Calculated properties

| formula | space group | case | method | volume change (at 12.5% tensile strain) [%] | volume change (at 15% tensile strain) [%] |
|---|---|---|---|---|---|
| molybdenum | No. 229 | ordered substitutional alloy with Pt occupying 1/16 of the Mo sites, uncharged Mo₁₅Pt ordered cell, symmetry Pm-3m, pulled along [100] under uniaxial stress | r2SCAN meta-GGA | 3.9 | 4.0 |